With r2SCAN+rVV10//rev-vdW-DF2, we obtain for atomic Zn adsorbed on Ru(0001) precovered with 15.7 Zn per nm² (1.59 nm² cell) (remark: the same calculation in rev-vdW-DF2 missed its lab check on clean surfaces; the clean surface's cell may differ in width) a change in adsorption energy from the clean surface (positive if weaker) of 1.12 eV. Calculations on adsorbed NH3 on Mo(321) with preadsorbed (CH3)3CN at 3.0 per nm² (1.67 nm² cell) with RPBE//rev-vdW-DF2 (remark: the same calculation in rev-vdW-DF2 missed its lab check on clean surfaces; the layer rearranges into a lower form than its reference; the search may have missed a lower arrangement of the layer; the clean surface's cell may differ in width) yield a change in adsorption energy from the clean surface (positive if weaker) of 0.46 eV. Calculations on H2O2 adsorbed on the (111) face of iridium with an existing adlayer of 3.1 acac/nm² (1.61 nm² cell, acac: acetylacetonate) with RPBE//rev-vdW-DF2 (remark: the same calculation in rev-vdW-DF2 missed its lab check on clean surfaces; the layer has a lower arrangement that the search missed; the search may have missed a lower arrangement of the layer; the clean surface's cell may differ in width; it binds differently on the clean surface) yield a change in adsorption energy from the clean surface (positive if weaker) of 0.12 eV. Calculations on Rh(EtCp)(CO)2 adsorbed on Rh(111) precovered with 7.6 O per nm² (1.57 nm² cell) with RPBE//rev-vdW-DF2 (remark: the same calculation in rev-vdW-DF2 missed its lab check on clean surfaces; the layer rearranges into a higher form than its reference, and a lower one may exist; it may split as it lands; the layer has a lower arrangement that the search missed; the search may have missed a lower arrangement of the layer) yield a change in adsorption energy from the clean surface (positive if weaker) of 1.04 eV.